DFT results

With r2SCAN-D4//ωB97X-D3(BJ), we obtain for the gas-phase dissociation SiMe2(tBu) → SiMe2 + tBu (remark: not checked against measurements) a BDE(0 K) of 2.30 eV.
Calculations on the reaction Hf(NEtMe)4 → HfC12H32N4(H)* (in which the surface's O-H bond parts, with what it took from the surface in brackets; Hf(NEtMe)4 = tetrakis(ethylmethylamido)hafnium) at a full inhibitor layer of butylphosphonic acid (bound by BuPO3H2 + OH* → PC4H10O3* + H2O; 3.3 per nm²) on amorphous HfO₂ film surface with an areal OH density of 6.7/nm² (1.19 nm² cell) with rev-vdW-DF2//r2SCAN+rVV10 (remark: not checked against measurements; an unconfirmed saddle; one patch of a glass that a learned potential made) yield a transition-state energy relative to the separated reactants of 1.04 eV, an activation barrier from the adsorbed state of 1.76 eV and an increase in TS energy caused by the inhibitor, relative to the uninhibited surface, each at its best site of 2.26 eV.
Calculations on gaseous Ta(NEtMe) (name: (ethylmethylamido)tantalum) with ωB97M-V//ωB97X-D3(BJ) yield a change in electronic energy from triplet to quintet of 0.54 eV.
Calculations on the reaction Mo(NH2)Cl3* → Mo(NH2)Cl2* + Cl* on Mo/N-terminated β-Mo2N(001) with harmonic transition-state theory on r2SCAN+rVV10//rev-vdW-DF2 (remark: the same calculation in rev-vdW-DF2 missed its lab check on barriers) yield a log₁₀(k_−1/s⁻¹), reverse step, per site with θ = 1 for each reacting adsorbate, T = 300 °C of 9.2.
Calculations on the (111) CTB in Ge in Fd3̄m, cubic (under 3% tensile strain along the plane's normal, counting the work against that constant stress) with HSE06 on r2SCAN geometries (remark: not checked against measurements) yield a fault energy per unit area of 26.4 mJ/m².
Calculations on the O-H pair (O_N–Hᵢ) in hexagonal GaN (charge 0, Cs symmetry, local vibrational mode: the highest of 4) with DFT (r2SCAN) yield a deuterium isotopic shift Δν in the harmonic approximation (D substituted for the defect H) of -513.4 cm^-1 and a ν(H)/ν(D) (harmonic, H → D at the defect) of 1.399.
With r2SCAN ΔSCF on r2SCAN+rVV10 geometries, we obtain for a C atom (in CH3Cl2Si; bonded to 3 H and Si) of reacted SiMeCl3 (split into CH3Cl2Si (on Ni and Si) and Cl (on Si)) on bare (010) surface of NiSi (space group Pnma, b < a and b < c) (coverage 0.89 per nm²) (remark: its lab check passed, but had no case like this; the thin slab distorts; the surface is metastable, as it has a lower form; other products may be lower) a C 1s core-level binding energy relative to EF (calibrated against one experimental peak) of 284.30 eV.
Calculations on LaNi₂Ge₂ in I4/mmm, tetragonal (r2SCAN structure) with r2SCAN + SOC + Boltzmann transport with a constant mean free path (remark: not checked against measurements) yield an orbital magnetoresistance with the field perpendicular to the current (three-axis average, field × mean free path = 100 T nm) of 0.84 %, an orbital magnetoresistance with the field perpendicular to the current (three-axis average, field × mean free path = 1000 T nm) of 20 %, an orbital magnetoresistance with field parallel to current (average of three axes, B times mean free path = 100 T nm) of 0.28 % and an orbital magnetoresistance with field parallel to current (average of three axes, B times mean free path = 1000 T nm) of 7.0 %.
With PBEsol ΔSCF on r2SCAN+rVV10 geometries, we obtain for a C atom (in a molecule with no bond to the surface; bonded to 3 H and N; one of 4 alike) of intact adsorbed Zr(NEtMe)4 on amorphous SiO₂ with 4.1 Si-CH₃ groups/nm² (coverage 0.69 per nm²) (remark: not checked against measurements; one small patch, and a learned potential made the glass) a ΔBE(C 1s) vs. C bonded to 3 H and N in Zr(NEtMe)4(g) of -0.86 eV.
With hybrid DFT (HSE06), we obtain for substitutional Y (Y_C) in cubic diamond (C) (charge -1) (remark: from a small supercell, whose images affect the defect strongly) an on-site IFC of Y (isotropic) of 35.0 eV/Å².
Calculations on an In atom (with a share of the trapped electrons; neighbours O at 2.12, 2.16 and 2.32 Å; nearest metal In at 2.82 Å; 2.87 Å from the defect) at interstitial H (charge -1; as a hydroxyl; nearest metals In at 2.4 Å, In at 2.6 Å, In at 2.6 Å, In at 2.9 Å and In at 3.0 Å) in amorphous indium zinc oxide with an atomic In:Zn ratio of 5:1 with LAK ΔSCF on r2SCAN geometries (remark: not checked against measurements; a learned potential made the glass; it may ionize in a larger cell; metals trap two of the electrons, and in HSE06 such forms are almost never as stable as charge +1; includes a lasting rearrangement of the glass; without the cell's charged background, about 0.2 eV higher per unit of positive charge) yield an In 3d binding energy relative to the average for indium in the defect-free film of -0.15 eV.
Calculations on a near-interface Si dangling bond with three N back-bonds at Si₃N₄ on both polar faces of Al₀.₂₅Ga₀.₇₅N (5.1 Å into the amorphous Si3N4 from interface 2, the N face, (000-1), of Al0.25Ga0.75N against Si3N4, total charge 0, reaction: Si-H + H′2 → Si-H′ + HH′) with RPBE (remark: one path at one site in one model; the products have a lower arrangement; not checked against measurements) yield a product-state energy referenced to the isolated neutral passivated defect and gaseous H₂ of 2.48 eV.